Computed values

Q: What does r²SCAN give for Ni substituting for Si in hafnium(IV) silicate (HfSiO4) (space group I4_1/amd, no. 141)?
A: The Bader charge of the Ni atom (defect charge -1) is 1.52 e, the Bader charge of the Ni atom (defect charge -2) is 1.26 e, the Bader charge of the Ni atom (defect charge -3) is 0.85 e and the Bader charge of the Ni atom (defect charge -4) is 0.35 e.